tungsten iron carbide W3Fe2C (space group P4132, no. 213); DFT-PBE; calculated k-mesh bandgap (can be wider than the actual bandgap, values under 0.1 eV given as 0) 0.00 eV
Ca5Mn4CO13 (space group Pm); PBE+U; calculated k-mesh bandgap (can be wider than the actual bandgap, values under 0.1 eV given as 0) 0.93 eV
Co2CaSi2O8 (space group P1, no. 1); PBE+U; calculated k-mesh bandgap (can be wider than the actual bandgap, values under 0.1 eV given as 0) 1.33 eV
bismuth indium chromium oxide BiInCr2O6 (space group R3, no. 146); DFT-r2SCAN; calculated k-mesh bandgap (can be wider than the actual bandgap, values under 0.1 eV given as 0) 1.53 eV
ordered Ta0.25Nb0.75VO5 (space group Pm, no. 6); DFT-r2SCAN; calculated k-mesh bandgap (can be wider than the actual bandgap, values under 0.1 eV given as 0) 2.19 eV
Ho2SmFe2Ga7 intermetallic (space group Amm2, no. 38); DFT-PBE (remark: 4f levels left out); calculated k-mesh bandgap (can be wider than the actual bandgap, values under 0.1 eV given as 0) 0.00 eV
MnScGe2O7 (space group Cmme, no. 67); PBE+U; calculated k-mesh bandgap (can be wider than the actual bandgap, values under 0.1 eV given as 0) 1.82 eV
magnesium nickel hafnium oxide MgNiHfO4 (space group P4122, no. 91); PBE+U; calculated k-mesh bandgap (can be wider than the actual bandgap, values under 0.1 eV given as 0) 3.87 eV
potassium nickel niobium oxide K2Ni2Nb4O13 (space group C2/m, no. 12); DFT-r2SCAN; calculated k-mesh bandgap (can be wider than the actual bandgap, values under 0.1 eV given as 0) 1.91 eV
ZrVO4 (space group Pnna); PBE+U; calculated k-mesh bandgap (can be wider than the actual bandgap, values under 0.1 eV given as 0) 1.49 eV
scandium chromium silicide ScCr2Si3 (space group I4/mmm, no. 139); DFT-PBE; calculated k-mesh bandgap (can be wider than the actual bandgap, values under 0.1 eV given as 0) 0.00 eV
Ti6Fe16Sn7 (space group Fm-3m); DFT-PBE; calculated k-mesh bandgap (can be wider than the actual bandgap, values under 0.1 eV given as 0) 0.00 eV